crystal, case, functional, remark, result
bare Mo(110), "reaction MoO2(acac)2 → MoO(acac)2* + O* (MoO2(acac)2 = bis(acetylacetonato)dioxomolybdenum), 1.54 nm² cell, gas at 10 Pa", transition-state theory on rev-vdW-DF2//r²SCAN+rVV10, this method missed its lab check on sticking probabilities; a higher saddle may lie on the way; a lower path may exist; a structure isn't fully relaxed; an unconfirmed saddle; other bonds change too; the adsorbed molecule has a nearly broken bond; with estimated vibrations, "log10 of net reaction events per site per second at 150 °C, disregarding competing reactions 4.2; log10 of net reaction events per site per second at 250 °C, disregarding competing reactions 4.1; log10 of net reaction events per site per second at 350 °C, disregarding competing reactions 4.1; log10 of net reaction events per site per second at 450 °C, disregarding competing reactions 4.0"
OH-terminated amorphous Al2O3 (7.2 groups/nm²) with Mo(C6H6)* from Mo(C6H6)2 adsorption (C6H6 given off as the byproduct), "reaction Mo(C6H6)* + H2 → Mo(H2)* + C6H6 (with the co-reactant's H-H bond parted), 1.11 nm² periodic slab, gas held at 10 Pa", transition-state theory on HSE06-D3(BJ)//r²SCAN+rVV10, not checked against measurements; a higher saddle may lie on the way; a lower path may exist; a spin crossing wasn't calculated; an upper limit; its electronic state is in doubt; one patch of a glass that a learned potential made; the adsorbed product is no minimum; the precursor's own reaction is doubtful; the products lie above the transition state; the slab has a lower form, "log10 of net reaction events per site per second at 150 °C, disregarding competing reactions -3.6; log10 of net reaction events per site per second at 250 °C, disregarding competing reactions -1.7; log10 of net reaction events per site per second at 350 °C, disregarding competing reactions -0.8; log10 of net reaction events per site per second at 450 °C, disregarding competing reactions -0.2"
bare Ru(0001), "reaction Hf(OtBu)4 → Hf(OtBu)3* + OtBu* (Hf(OtBu)4 = tetrakis(tert-butoxo)hafnium) at a full inhibitor layer of trimethoxy(propyl)silane (bound by Si(nPr)(OMe)3 → SiC6H15O3* + ½ H2; 1.9 per nm²), 1.57 nm² cell, gas at 10 Pa", transition-state theory on optB88-vdW//r²SCAN+rVV10, "not checked against measurements; from a constrained structure, not a true saddle; the final products' energy is unknown; the inhibitors move aside, over an unknown barrier; with estimated vibrations", "log10 of net reaction events per site per second at 150 °C, disregarding competing reactions -38.8; log10 of net reaction events per site per second at 250 °C, disregarding competing reactions -32.4; log10 of net reaction events per site per second at 350 °C, disregarding competing reactions -28.0"
"amorphous Si2N2O with 1.7 NH2, 3.4 OH and 3.4 NH per nm²", "reaction N-H* + GeH4 → N-GeH3* + H2, 1.18 nm² cell, gas at 10 Pa", transition-state theory on ωB97M-V//r²SCAN+rVV10, r2SCAN+rVV10 missed its lab check on sticking probabilities; its edge-sharing tetrahedra may be unusually reactive; one patch of a glass that a learned potential made; the slab has a lower form; with estimated vibrations, "log10 of net reaction events per site per second at 150 °C, disregarding competing reactions -19.0; log10 of net reaction events per site per second at 250 °C, disregarding competing reactions -15.2; log10 of net reaction events per site per second at 350 °C, disregarding competing reactions -12.7; log10 of net reaction events per site per second at 450 °C, disregarding competing reactions -10.8"
bare Cu(111), "reaction [C5H7O2]* + HfCp(NMe2)3 → NMe2* + [C5H7O2]Hf(C5H5)(NMe2)2* (HfCp(NMe2)3 = (cyclopentadienyl)tris(dimethylamido)hafnium) at a full inhibitor layer of acetylacetone (enol) (bound by Hacac → C5H7O2* + ½ H2; 2.7 per nm²), less one molecule per cell,, 1.48 nm² cell, gas at 10 Pa", transition-state theory on r²SCAN+rVV10, "not checked against measurements; a product has no bond to the surface, and might desorb; an unconfirmed saddle; the product can fall back, so it assumes a further step that takes 1 s; with estimated vibrations", "log10 of net reaction events per site per second at 150 °C, disregarding competing reactions -3.4; log10 of net reaction events per site per second at 250 °C, disregarding competing reactions -3.9; log10 of net reaction events per site per second at 350 °C, disregarding competing reactions -4.7"
"amorphous WO3 with an OH density of 4.1 nm⁻², as a model of native W oxide", "reaction O-H* + Ru(C6H6)(chd) → O-Ru(chd)(C6H6·H)* (Ru(C6H6)(chd) = (benzene)(1,3-cyclohexadiene)ruthenium), 1.46 nm² periodic slab, gas held at 10 Pa", transition-state theory on optB88-vdW//r²SCAN+rVV10, "r2SCAN+rVV10 missed its lab check on sticking probabilities; a lower path may exist; one patch of a glass that a learned potential made; the product can fall back, so it assumes a further step that takes 1 s; with estimated vibrations", "log10 of net reaction events per site per second at 150 °C, disregarding competing reactions -4.4; log10 of net reaction events per site per second at 250 °C, disregarding competing reactions -6.6; log10 of net reaction events per site per second at 350 °C, disregarding competing reactions -8.0; log10 of net reaction events per site per second at 450 °C, disregarding competing reactions -9.0"
"β-Si3N4(0001) with 6.0 OH and 6.0 NH per nm², carrying the product of O-H* + MoO2(acac)2 → O-MoO2(acac)* + Hacac", "reaction MoO2(acac)* + H2 → MoHO2* + Hacac, 1.50 nm² periodic slab, gas held at 10 Pa", transition-state theory on HSE06-D3(BJ)//r²SCAN+rVV10, not checked against measurements; the slab has a lower form, "log10 of net reaction events per site per second at 150 °C, disregarding competing reactions -12.1; log10 of net reaction events per site per second at 250 °C, disregarding competing reactions -9.2; log10 of net reaction events per site per second at 350 °C, disregarding competing reactions -7.3; log10 of net reaction events per site per second at 450 °C, disregarding competing reactions -6.0"
a-HfO2 with an OH site density of 6.7 sites/nm², "reaction butanal → butanal* (bound by its C and its O), 1.19 nm² periodic slab, gas held at 10 Pa", transition-state theory on HSE06-D3(BJ)//r²SCAN+rVV10, "r2SCAN+rVV10 missed its lab check on sticking probabilities; one patch of a glass that a learned potential made; the product can fall back, so it assumes a further step that takes 1 s; with estimated vibrations", "log10 of net reaction events per site per second at 150 °C, disregarding competing reactions -3.6; log10 of net reaction events per site per second at 250 °C, disregarding competing reactions -5.3; log10 of net reaction events per site per second at 350 °C, disregarding competing reactions -6.6; log10 of net reaction events per site per second at 450 °C, disregarding competing reactions -7.6"
clean tungsten (110) surface, "reaction MoCp2H2 → MoH(C5H5)2* + H* (MoCp2H2 = bis(cyclopentadienyl)dihydridomolybdenum) at a full inhibitor layer of aniline (bound by aniline → C6H6N* + ½ H2; 2.0 per nm²), less one molecule per cell,, 1.48 nm² periodic slab, gas held at 10 Pa", transition-state theory on r²SCAN+rVV10, not checked against measurements; an unconfirmed saddle; assumes that the H is carried off; with estimated vibrations, "log10 of net reaction events per site per second at 150 °C, disregarding competing reactions 4.2; log10 of net reaction events per site per second at 250 °C, disregarding competing reactions 4.2; log10 of net reaction events per site per second at 350 °C, disregarding competing reactions 4.1"
a-SiO2 with an OH site density of 4.1 sites/nm², "reaction O-H* + Ta(NMe2)5 → O-Ta(NMe2)4* + HNMe2 (Ta(NMe2)5 = pentakis(dimethylamido)tantalum) at a full inhibitor layer of bis(dimethylamino)dimethylsilane (bound by SiMe2(NMe2)2 + H* → SiC4H12N* + C2H7N; 2.1 per nm²), less one molecule per cell,, 1.45 nm² periodic slab, gas held at 10 Pa", transition-state theory on optB88-vdW//r²SCAN+rVV10, not checked against measurements; one patch of a glass that a learned potential made; the reference layer relaxed to a lower form; the slab has a lower form; with estimated vibrations, "log10 of net reaction events per site per second at 150 °C, disregarding competing reactions 4.1; log10 of net reaction events per site per second at 250 °C, disregarding competing reactions 4.1; log10 of net reaction events per site per second at 350 °C, disregarding competing reactions 3.9"
bare Pt(111), "reaction [C4H9S]* + HfCl4 → Cl* + [C4H9S]HfCl3 at a full inhibitor layer of butanethiol (bound by BuSH → C4H9S* + ½ H2; 5.4 per nm²), 1.67 nm² cell, gas at 10 Pa", transition-state theory on r²SCAN+rVV10, "not checked against measurements; from a constrained structure, not a true saddle; the products lie above the transition state; the separated products may be too high; with estimated vibrations", "log10 of net reaction events per site per second at 150 °C, disregarding competing reactions -14.7; log10 of net reaction events per site per second at 250 °C, disregarding competing reactions -11.9; log10 of net reaction events per site per second at 350 °C, disregarding competing reactions -10.0"
amorphous TiO2 with 4.1 OH per nm², "reaction O-H* + HfCp2Cl2 → O-Hf(C5H5)2Cl* + HCl (HfCp2Cl2 = dichlorobis(cyclopentadienyl)hafnium), 1.46 nm² cell, gas at 10 Pa", transition-state theory on r²SCAN+rVV10, this method missed its lab check on sticking probabilities; a lower path may exist; one patch of a glass that a learned potential made; the saddle covers only part of the step, "log10 of net reaction events per site per second at 150 °C, disregarding competing reactions 4.0; log10 of net reaction events per site per second at 250 °C, disregarding competing reactions 3.6; log10 of net reaction events per site per second at 350 °C, disregarding competing reactions 2.8; log10 of net reaction events per site per second at 450 °C, disregarding competing reactions 2.1"
TiN(100) (clean surface), "reaction SiMe3(OMe) → C4H11OSi* + H* (by C-H scission, on the surface's metal atoms; SiMe3(OMe) = methoxytrimethylsilane), 1.16 nm² periodic slab, gas held at 10 Pa", transition-state theory on rev-vdW-DF2//r²SCAN+rVV10, this method missed its lab check on sticking probabilities; assumes that the H is carried off; with estimated vibrations, "log10 of net reaction events per site per second at 150 °C, disregarding competing reactions -9.5; log10 of net reaction events per site per second at 250 °C, disregarding competing reactions -8.1; log10 of net reaction events per site per second at 350 °C, disregarding competing reactions -7.0; log10 of net reaction events per site per second at 450 °C, disregarding competing reactions -6.3"
"silicon (100) surface, 2×1 dimer reconstruction, with one chlorine atom on each dimer atom", "reaction Ru(dmbd)(CO)3 → Ru(dmbd)(CO)2* + CO (Ru(dmbd)(CO)3 = tricarbonyl(2,3-dimethylbutadiene)ruthenium), 1.18 nm² periodic slab, gas held at 10 Pa", transition-state theory on rev-vdW-DF2//r²SCAN+rVV10, this method missed its lab check on sticking probabilities; the saddle may be that of another motion, "log10 of net reaction events per site per second at 150 °C, disregarding competing reactions -16.6; log10 of net reaction events per site per second at 250 °C, disregarding competing reactions -13.4; log10 of net reaction events per site per second at 350 °C, disregarding competing reactions -11.2; log10 of net reaction events per site per second at 450 °C, disregarding competing reactions -9.6"
"Cu2O(100) surface bearing 5.6 bridging OH groups per nm², representing the native oxide of copper", "reaction OH* + BuPO3H2 → O2P(OH)Bu* + H2O (BuPO3H2 = butylphosphonic acid), 1.43 nm² periodic slab, gas held at 10 Pa", transition-state theory on rev-vdW-DF2//r²SCAN+rVV10, this method missed its lab check on sticking probabilities, "log10 of net reaction events per site per second at 150 °C, disregarding competing reactions 4.3; log10 of net reaction events per site per second at 250 °C, disregarding competing reactions 4.2; log10 of net reaction events per site per second at 350 °C, disregarding competing reactions 3.7; log10 of net reaction events per site per second at 450 °C, disregarding competing reactions 2.9"
wurtzite CoO(0001) with 5.7 bridging OH per nm² (a model of cobalt's native oxide), "reaction O-H* + Ru(EtCp)2 → O-Ru(EtCp)* + EtCpH (Ru(EtCp)2 = bis(ethylcyclopentadienyl)ruthenium), 1.40 nm² cell, gas at 10 Pa", transition-state theory on optB88-vdW//r²SCAN+rVV10, r2SCAN+rVV10 missed its lab check on sticking probabilities; this method nearly closes the oxide's gap, "log10 of net reaction events per site per second at 150 °C, disregarding competing reactions -7.5; log10 of net reaction events per site per second at 250 °C, disregarding competing reactions -6.2; log10 of net reaction events per site per second at 350 °C, disregarding competing reactions -5.4; log10 of net reaction events per site per second at 450 °C, disregarding competing reactions -4.7"